Compound, Space group, Method, Result
Au4CuSb4P8F47, P1, HSE06+D3, computed E_gap 3.37 eV
P2O3, P2_1/c, r2SCAN meta-GGA, net spin moment 0.00 μB/atom